## O out-diffusion at the Si-terminated C49-TiSi2(021) surface, axes a < c < b, the most weakly bound atom of an adsorbed layer of 9.8 O atoms/nm² (8 per cell), with the others left on the surface, from its most stable site 2.37 to 4.73 Å deep to that up to 2.37 Å deep
RPBE on rescaled rev-vdW-DF2 geometries results
remark: not checked against measurements; the real surface would probably be partly covered by its own adatoms; the layer reconstructs the surface, and other reconstructions may be lower; a whole plane shifted sideways, so it may depend on the slab's size; not the effective barrier, as the route passes a lower minimum that would trap the atom
ETS − EIS without zero-point energy: 0.05 eV

## outward F diffusion at the Al-terminated (110) facet of γ-TiAl, indices of the four-atom cell, the most weakly bound atom of an adsorbed layer of 4.4 F atoms/nm² (3 per cell), with the others left on the surface, from its most stable site up to 2.15 Å deep to that on the surface
r²SCAN+rVV10 on rescaled rev-vdW-DF2 geometries results
remark: not checked against measurements; the slab may have a lower magnetic state; the saddle leads to a state with another adatom moved; not the effective barrier, as the route passes a lower minimum that would trap the atom
ETS − EIS without zero-point energy: 0.11 eV